Simulation summary

* Hg5SeTe4 (I-4m2), +1.8% shear strain between [001] and [110]: r2SCAN mean nearest-neighbour distance 2.800 Å, min. Se–1NN distance 2.718 Å, largest Se–ligand distance in the first coordination shell 2.730 Å
* Cs3SF (Pm-3m), on the lattice of Rb3SF: HSE06 computed E$_g$ (direct) 3.538 eV, optical transition energy (median) 8.511 eV